Computed values

crystal & space group & system & method & calculated minimum direct energy gap [eV] \\
\hline
GeSi₂ & P3̄m1, No. 164 & - & r2SCAN & 1.523 \\
CsRb₅Au₂Br₄ & C2/m, No. 12 & -1.5% biaxial strain in the (001) plane, other dimensions held & DSH+SOC & 4.734 \\